Computed values

Task: estimate the PET-OMAD-S (machine-learned potential) result for InAlSb2 (No. 156).
Answer: elastic constant C44 19.77 GPa, Poisson's ratio (Hill average) 0.292, Vickers hardness (empirical estimate) 3.363 GPa, longitudinal speed of sound in a polycrystal 3.877 km/s, transverse speed of sound in a polycrystal 2.101 km/s and elastic Debye temperature 220.6 K

Task: estimate the PET-OMAD-S (machine-learned potential) result for ScAu4 (No. 87).
Answer: elastic constant C44 66.87 GPa, Poisson's ratio (Hill average) 0.353, longitudinal speed of sound in a polycrystal 3.553 km/s, transverse speed of sound in a polycrystal 1.693 km/s and elastic Debye temperature 219.7 K